First-principles data

r2SCAN+rVV10 predicts that Pt(MeCp)Me3 adsorbed on aminated monoclinic HfO2(001), with 3.8 bridging NH2 and 3.8 bridging OH per nm² (coverage 0.95 per nm², intact) (remark: the surface is metastable, as it has a lower form) has a net Bader charge on the adsorbate of -0.01 e and a vacuum level shift on adsorption of -0.14 eV.